amorphous-phase InGaZnO4, Zn atom (bonded to 4 O; 3.28 Å from the defect) at an O vacancy holding two H (charge 0; as two H on metals; the missing O was bonded to 1 Ga and 2 Zn; nearest metals Zn at 1.5 Å, Zn at 2.7 Å, Zn at 2.8 Å, Zn at 3.5 Å and Ga at 3.5 Å) by DFT-r2SCAN (remark: such values missed their lab check; a learned potential made the glass; the structure isn't a minimum in HSE06; includes a lasting rearrangement of the glass; the sign means little, as η is near 1) => electric quadrupole interaction constant C_Q(⁶⁷Zn) -24.1 MHz, asymmetry η_Q of the quadrupole coupling tensor 0.96
amorphous indium zinc oxide with an atomic In:Zn ratio of 1:3, Zn atom (bonded to 3 O; to 4 O without the defect; 2.63 Å from the defect) at an O vacancy (charge +2; the missing O was bonded to 4 Zn; nearest metals Zn at 2.4 Å, Zn at 2.5 Å, Zn at 2.6 Å, Zn at 2.6 Å and Zn at 3.3 Å) by HSE06 on r2SCAN geometries (remark: such values missed their lab check; a learned potential made the glass; includes a lasting rearrangement of the glass) => electric quadrupole interaction constant C_Q(⁶⁷Zn) 51.3 MHz
a-In–Ga–Zn–O with cation ratio In:Ga:Zn = 2:1:1, Zn atom (bonded to 4 O at 1.92 to 2.14 Å), defect-free quenched configuration #4 by r2SCAN with semicore states (remark: such values missed their lab check; a learned potential made the glass) => electric quadrupole interaction constant C_Q(⁶⁷Zn) 22.0 MHz
a-In–Ga–Zn–O with cation ratio In:Ga:Zn = 5:1:3, Zn atom (bonded to 4 O; 2.42 Å from the defect) at interstitial H (charge +1; as a hydroxyl; nearest metals Zn at 2.4 Å, In at 2.7 Å, In at 2.9 Å, In at 2.9 Å and In at 2.9 Å) by DFT-r2SCAN (remark: such values missed their lab check; a learned potential made the glass; includes a lasting rearrangement of the glass) => electric quadrupole interaction constant C_Q(⁶⁷Zn) -16.6 MHz, asymmetry η_Q of the quadrupole coupling tensor 0.83
a-In–Ga–Zn–O with cation ratio In:Ga:Zn = 3:2:1, Zn atom (bonded to 4 O at 1.89 to 2.05 Å) (the lower in coupling of 2 such), defect-free quenched configuration #2 by HSE06 on r2SCAN geometries (remark: such values missed their lab check; a learned potential made the glass) => electric quadrupole interaction constant C_Q(⁶⁷Zn) -28.2 MHz
a-In–Ga–Zn–O with cation ratio In:Ga:Zn = 2:2:1, Zn atom (bonded to 4 O; 2.95 Å from the defect) at interstitial H (charge -1; as H on metal; nearest metals In at 1.9 Å, In at 2.0 Å, In at 2.2 Å, Zn at 2.9 Å and Ga at 3.2 Å) by LAK on r2SCAN geometries (remark: such values missed their lab check; a learned potential made the glass; usually not the lowest form at this charge) => electric quadrupole interaction constant C_Q(⁶⁷Zn) -14.6 MHz
a-In–Ga–Zn–O with cation ratio In:Ga:Zn = 1:1:2, Zn atom (bonded to 4 O; 2.35 Å from the defect) at an O vacancy holding one H (charge -1; as H on metal; the missing O was bonded to 1 In, 1 Ga and 2 Zn; nearest metals In at 1.7 Å, In at 2.1 Å, Zn at 2.2 Å, Ga at 2.7 Å and Zn at 3.2 Å) by LAK on r2SCAN geometries (remark: such values missed their lab check; a learned potential made the glass; metals trap two of the electrons, and in HSE06 such forms are almost never as stable as charge +1; includes a lasting rearrangement of the glass) => electric quadrupole interaction constant C_Q(⁶⁷Zn) 30.3 MHz
amorphous gallium zinc oxide with an atomic Ga:Zn ratio of 1:5, Zn atom (bonded to 4 O; 3.57 Å from the defect) at an O vacancy holding one H (charge +1; as H on metal; the missing O was bonded to 4 Zn; nearest metals Zn at 1.7 Å, Zn at 2.1 Å, Zn at 2.8 Å, Zn at 3.2 Å and Zn at 3.6 Å) by LAK on r2SCAN geometries (remark: such values missed their lab check; a learned potential made the glass; includes a lasting rearrangement of the glass; the sign means little, as η is near 1) => electric quadrupole interaction constant C_Q(⁶⁷Zn) -34.2 MHz
a-In–Ga–Zn–O with cation ratio In:Ga:Zn = 3:1:2, Zn atom (bonded to 5 O at 1.94 to 2.29 Å), defect-free quenched configuration #7 by LAK on r2SCAN geometries (remark: such values missed their lab check; a learned potential made the glass) => electric quadrupole interaction constant C_Q(⁶⁷Zn) 15.8 MHz
amorphous indium zinc oxide with an atomic In:Zn ratio of 1:2, Zn atom (bonded to 4 O; 3.55 Å from the defect) at an O vacancy (charge 0; the missing O was bonded to 2 In and 2 Zn; nearest metals Zn at 1.7 Å, In at 1.8 Å, In at 2.1 Å, Zn at 2.9 Å and Zn at 3.5 Å) by LAK on r2SCAN geometries (remark: such values missed their lab check; a learned potential made the glass; it may ionize in a larger cell) => electric quadrupole interaction constant C_Q(⁶⁷Zn) 28.0 MHz
amorphous indium zinc oxide with an atomic In:Zn ratio of 1:5, Zn atom (bonded to 4 O at 1.93 to 2.00 Å) (the higher in coupling of 2 such), defect-free quenched configuration #2 by LAK on r2SCAN geometries (remark: such values missed their lab check; a learned potential made the glass) => electric quadrupole interaction constant C_Q(⁶⁷Zn) 15.4 MHz
amorphous In-Ga-Zn oxide (In:Ga:Zn = 1:3:2), Zn atom (bonded to 4 O at 1.91 to 2.06 Å), defect-free, quenched sample 5 by LAK on r2SCAN geometries (remark: such values missed their lab check; a learned potential made the glass; the sign means little, as η is near 1) => electric quadrupole interaction constant C_Q(⁶⁷Zn) -13.0 MHz